Computed values

Hf(Se2O5)(SeO4) in #9
functional: DFT (r2SCAN)
elastic constant (C11): 96.9 GPa
elastic constant (C12): 39.0 GPa
elastic constant (C13): 51.2 GPa
elastic constant (C22): 65.8 GPa
elastic constant (C23): 28.3 GPa
elastic constant (C33): 64.6 GPa

ordered GeTe0.5S0.5 in #11
functional: DFT (r2SCAN)
elastic constant (C44): 29.3 GPa
elastic constant (C55): 7.1 GPa
elastic constant (C66): 12.3 GPa
elastic constant (C15): -1.1 GPa
elastic constant (C25): -4.0 GPa
elastic constant (C35): -1.4 GPa

Ti3Cu4 in I4/mmm
functional: DFT (r2SCAN)
elastic constant (C11): 197 GPa
elastic constant (C12): 136 GPa
elastic constant (C13): 113 GPa
elastic constant (C33): 227 GPa
elastic constant (C44): 85.0 GPa
elastic constant (C66): 125 GPa

Nb5In2Ga in #140
functional: DFT (r2SCAN)
elastic constant (C11): 276 GPa
elastic constant (C12): 85.0 GPa
elastic constant (C13): 101 GPa
elastic constant (C33): 294 GPa
elastic constant (C44): 64.1 GPa
elastic constant (C66): 86.8 GPa

Sc8CoNi2 in C2/m
functional: DFT (r2SCAN)
elastic constant (C46): 6.5 GPa

Cs3VO(CO3)(O2)2 in Cm
functional: DFT (r2SCAN)
elastic constant (C46): -1.0 GPa

La2NiRhO6 in C2/m
functional: r²SCAN+U
elastic constant (C46): -29.0 GPa

Zr2RuRh in #123
functional: DFT (r2SCAN)
elastic constant (C11): 266 GPa
elastic constant (C12): 132 GPa
elastic constant (C13): 154 GPa
elastic constant (C33): 238 GPa
elastic constant (C44): 54.3 GPa
elastic constant (C66): 53.5 GPa

C16H12K2N4O22U in #2
functional: r²SCAN+U
elastic constant (C24): -1.3 GPa
elastic constant (C25): -0.1 GPa
elastic constant (C26): -11.4 GPa
elastic constant (C34): -4.1 GPa
elastic constant (C35): -9.0 GPa
elastic constant (C36): -2.8 GPa

Nb11W in #71
functional: DFT (r2SCAN)
elastic constant (C11): 211 GPa
elastic constant (C12): 192 GPa
elastic constant (C13): 147 GPa
elastic constant (C22): 223 GPa
elastic constant (C23): 135 GPa
elastic constant (C33): 264 GPa

Mg2PtZn in Cmcm
functional: DFT (r2SCAN)
elastic constant (C44): 20.1 GPa
elastic constant (C55): 35.9 GPa
elastic constant (C66): 45.7 GPa

Rh2O3 in R-3c
functional: DFT (r2SCAN)
elastic constant (C11): 388 GPa
elastic constant (C12): 197 GPa
elastic constant (C13): 196 GPa
elastic constant (C33): 318 GPa
elastic constant (C44): 168 GPa
elastic constant (C14): -19.6 GPa

LaAu3Al3 in #59
functional: DFT (r2SCAN)
elastic constant (C44): 22.9 GPa
elastic constant (C55): 28.5 GPa
elastic constant (C66): 67.1 GPa

Ca2YAu6 in #12
functional: DFT (r2SCAN)
remark: elastically unstable
elastic constant (C11): 132 GPa
elastic constant (C12): 37.0 GPa
elastic constant (C13): 80.7 GPa
elastic constant (C22): 75.3 GPa
elastic constant (C23): 52.1 GPa
elastic constant (C33): 127 GPa

Hg2SnSiP4 in #82
functional: DFT (r2SCAN)
elastic constant (C11): 108 GPa
elastic constant (C12): 54.9 GPa
elastic constant (C13): 59.2 GPa
elastic constant (C33): 103 GPa
elastic constant (C44): 50.3 GPa
elastic constant (C66): 48.9 GPa

Sr2Sc2(B2O5)(BO3)2 in #2
functional: DFT (r2SCAN)
elastic constant (C44): 41.5 GPa
elastic constant (C55): 62.4 GPa
elastic constant (C66): 67.4 GPa
elastic constant (C14): 14.4 GPa
elastic constant (C15): -32.9 GPa
elastic constant (C16): 11.6 GPa